Simulation summary

[PBEsol (partly with r2SCAN force constants) + T-matrix and Boltzmann transport] 3C-SiC [F-43m], interstitial H, charge -1, no free-carrier scattering, 1e20 defects/cm³ (remark: the same calculation in r2SCAN missed its lab check on dopants that give free carriers; the defect's scattering is probably a little low; may not be converged in the phonon mesh): lattice thermal conductivity at room temperature with a boundary scattering length of 20 nm = 32.4 W m-1 K-1, lattice thermal conductivity at room temperature with a boundary scattering length of 100 nm = 80.2 W m-1 K-1, lattice thermal conductivity at room temperature with a boundary scattering length of 1000 nm = 168 W m-1 K-1
[r2SCAN + T-matrix and Boltzmann transport] beta-trisilicon tetranitride [P63/m], Be dopant on a Si site, charge -2, defect conc. 1E20 cm-3, w/o free-carrier scattering (remark: this method missed its lab check on dopants that give free carriers; the defect's scattering is probably a little low; the change in the bonds probably reaches beyond the atoms calculated; this method makes the pure crystal's conductivity far too high): κL (⊥ c, 300 K) = 117 W m-1 K-1, lattice thermal conductivity along the c axis at room temperature = 248 W m-1 K-1
[r2SCAN + T-matrix and Boltzmann transport] diamond (carbon), Zn at a substitutional site, charge state +1, 3 unpaired electrons, free-carrier scattering neglected, defect concentration 1 × 10²⁰ cm⁻³ (remark: this method missed its lab check on dopants that give free carriers; leaves out scattering by the defect's spin or reorientation): lattice thermal conductivity κL at room temperature in the mass-only approximation for defect scattering = 630 W m-1 K-1, lattice thermal conductivity κL at room temperature including only the force-constant perturbation of the defect = 848 W m-1 K-1
[r2SCAN + T-matrix and Boltzmann transport] baddeleyite-type hafnium dioxide, P dopant on an O site, O site with CN = 3, charge q = +5, P off-site after optimization, akin to a close interstitial–vacancy pair, carrier scattering excluded, defect conc. 1E20/cm³, unit cell with a < b < c (remark: this method missed its lab check on dopants that give free carriers; the defect's scattering is probably a little low; the host's anharmonic force constants fit less well than usual): κph (∥ a, 300 K) = 8.89 W m-1 K-1, b-axis lattice thermal conductivity κ_lat at room temperature = 9.57 W m-1 K-1, κph (⊥ ab, T = 300 K) = 7.81 W m-1 K-1
[r2SCAN + T-matrix and Boltzmann transport] zinc-blende GeSi [F-43m], Re on Si's site, ordered model, charge -1, no free-carrier scattering, 1e20 defects/cm³ (remark: this method missed its lab check on dopants that give free carriers; the real, disordered material conducts heat much less well): lattice thermal conductivity at room temperature with a boundary scattering length of 20 nm = 7.64 W m-1 K-1, lattice thermal conductivity at room temperature with a boundary scattering length of 100 nm = 14.9 W m-1 K-1, lattice thermal conductivity at room temperature with a boundary scattering length of 1000 nm = 23.8 W m-1 K-1
[PBEsol (partly with r2SCAN force constants) + T-matrix and Boltzmann transport] gallium(III) phosphide (GaP), La dopant on a Ga site, neutral, defect concentration 1 × 10²⁰ cm⁻³ (remark: the same calculation in r2SCAN missed its lab check; from a small supercell, whose images affect the defect strongly; rough, as an atom is too loosely held to be harmonic): lattice thermal conductivity κL at room temperature in the mass-only approximation for defect scattering = 45.6 W m-1 K-1, lattice thermal conductivity κL at room temperature including only the force-constant perturbation of the defect = 26.6 W m-1 K-1
[r2SCAN + T-matrix and Boltzmann transport] cassiterite (stannic oxide), In dopant on a Sn site, charge -1, defect conc. 1E20 cm-3, w/o free-carrier scattering (remark: this method missed its lab check on dopants that give free carriers; the defect's scattering is probably a little low): κL (⊥ c, 300 K) = 38.2 W m-1 K-1, lattice thermal conductivity along the c axis at room temperature = 55.9 W m-1 K-1
[PBEsol (partly with r2SCAN force constants) + T-matrix and Boltzmann transport] elemental silicon (Si), Er at a substitutional site, charge state -1, off-center Er, free-carrier scattering neglected, defect concentration 1×10²⁰ cm⁻³ (remark: the same calculation in r2SCAN missed its lab check on dopants that give free carriers; from a small supercell, whose images affect the defect strongly; rough, as it relaxed to another structure than r2SCAN's; that move may be an artifact of one k-point; rough, as its distortion may be an artifact of one k-point): lattice thermal conductivity at room temperature with a boundary scattering length of 20 nm = 9.31 W m-1 K-1, lattice thermal conductivity at room temperature with a boundary scattering length of 100 nm = 14.2 W m-1 K-1, lattice thermal conductivity at room temperature with a boundary scattering length of 1000 nm = 17.8 W m-1 K-1
[HSE06 (partly with r2SCAN force constants) + T-matrix and Boltzmann transport] wurtzite GaN [P63mc], interstitial H, charge +1, no free-carrier scattering, averaged over directions (remark: the same calculation in r2SCAN missed its lab check on dopants that give free carriers; the defect's scattering is probably a little low; rough, as an atom is too loosely held to be harmonic): lattice thermal conductivity at room temperature for a defect concentration of 1 × 10¹⁷ cm⁻³ = 237 W m-1 K-1, lattice thermal conductivity at room temperature for a defect concentration of 1 × 10¹⁸ cm⁻³ = 228 W m-1 K-1, phonon thermal conductivity at room temperature and a defect density of 1 × 10¹⁹ cm⁻³ = 186 W m-1 K-1, κ_latt(300 K) at a defect concentration of 1×10²⁰ cm⁻³ = 99.8 W m-1 K-1, lattice thermal conductivity κL (300 K, 1e21 defects/cm³) = 40.4 W m-1 K-1
[HSE06 (partly with r2SCAN force constants) + T-matrix and Boltzmann transport] aluminium arsenide (AlAs), Si dopant on an Al site, q = +1, no scattering by free electrons or holes (remark: the same calculation in r2SCAN missed its lab check on dopants that give free carriers; the defect's scattering is probably a little low): lattice thermal conductivity at room temperature for a defect concentration of 1 × 10¹⁷ cm⁻³ = 100 W m-1 K-1, lattice thermal conductivity at room temperature for a defect concentration of 1 × 10¹⁸ cm⁻³ = 99.6 W m-1 K-1, phonon thermal conductivity at room temperature and a defect density of 1 × 10¹⁹ cm⁻³ = 95.8 W m-1 K-1, κ_latt(300 K) at a defect concentration of 1×10²⁰ cm⁻³ = 74.6 W m-1 K-1, lattice thermal conductivity κL (300 K, 1e21 defects/cm³) = 38.8 W m-1 K-1
[r2SCAN + T-matrix and Boltzmann transport] aluminium nitride (AlN), As dopant on a N site, q = +1, spin 1/2, defects at 1×10²⁶ m⁻³, phonon-electron scattering omitted, mean over crystal directions (remark: this method missed its lab check on dopants that give free carriers; the defect's scattering is probably a little low; leaves out scattering by the defect's spin or reorientation): lattice thermal conductivity at room temperature with a boundary scattering length of 20 nm = 24.7 W m-1 K-1, lattice thermal conductivity at room temperature with a boundary scattering length of 100 nm = 44.4 W m-1 K-1, lattice thermal conductivity at room temperature with a boundary scattering length of 1000 nm = 63.7 W m-1 K-1
[r2SCAN + T-matrix and Boltzmann transport] zinc-blende boron nitride, Sb dopant on a B site, charge +2, defect conc. 1E20 cm-3, w/o free-carrier scattering (remark: this method missed its lab check on dopants that give free carriers): lattice thermal conductivity κL at room temperature in the mass-only approximation for defect scattering = 328 W m-1 K-1
[HSE06 (partly with r2SCAN force constants) + T-matrix and Boltzmann transport] cubic boron monoarsenide [F-43m], N interstitial, charge +1, defect conc. 1E20 cm-3, w/o free-carrier scattering (remark: the same calculation in r2SCAN missed its lab check on dopants that give free carriers; from a small supercell, whose images affect the defect strongly; rough, as an atom is too loosely held to be harmonic): κL (300 K, massless defect, IFC perturbation only) = 158 W m-1 K-1
[PBEsol (partly with r2SCAN force constants) + T-matrix and Boltzmann transport] magnesia (MgO), N dopant on an O site, charge state q = 0, spin S = 1/2, defect density 1×10²⁰ cm⁻³ (remark: the same calculation in r2SCAN missed its lab check; leaves out scattering by the defect's spin or reorientation; the change in the bonds probably reaches beyond the atoms calculated; sensitive to a small gap between the defect's levels): lattice thermal conductivity at room temperature with a boundary scattering length of 20 nm = 18.1 W m-1 K-1, lattice thermal conductivity at room temperature with a boundary scattering length of 100 nm = 28.6 W m-1 K-1, lattice thermal conductivity at room temperature with a boundary scattering length of 1000 nm = 37.7 W m-1 K-1
[r2SCAN + T-matrix and Boltzmann transport] IGZO (ZnInGaO4) [R3m], N dopant on an O site, direction-averaged, ordered crystal model, O site in a 3 Ga/1 Zn coordination shell, defect charge q = -1, phonon-electron scattering omitted (remark: this method missed its lab check on dopants that give free carriers; the defect's scattering is probably a little low; the real, disordered material conducts heat much less well): lattice thermal conductivity at room temperature for a defect concentration of 1 × 10¹⁷ cm⁻³ = 24.8 W m-1 K-1, lattice thermal conductivity at room temperature for a defect concentration of 1 × 10¹⁸ cm⁻³ = 24.8 W m-1 K-1, phonon thermal conductivity at room temperature and a defect density of 1 × 10¹⁹ cm⁻³ = 24.7 W m-1 K-1, κ_latt(300 K) at a defect concentration of 1×10²⁰ cm⁻³ = 23.9 W m-1 K-1, lattice thermal conductivity κL (300 K, 1e21 defects/cm³) = 19.7 W m-1 K-1
[HSE06 (partly with r2SCAN force constants) + T-matrix and Boltzmann transport] sapphire (aluminium oxide), Ba dopant on an Al site, q = -1, Ba relaxed off-site, no electron–phonon scattering, defect density 1e20 cm⁻³, isotropic average (remark: the same calculation in r2SCAN missed its lab check on dopants that give free carriers; the defect's scattering is probably a little low): lattice thermal conductivity at room temperature with a boundary scattering length of 20 nm = 9.74 W m-1 K-1, lattice thermal conductivity at room temperature with a boundary scattering length of 100 nm = 14.4 W m-1 K-1, lattice thermal conductivity at room temperature with a boundary scattering length of 1000 nm = 20.3 W m-1 K-1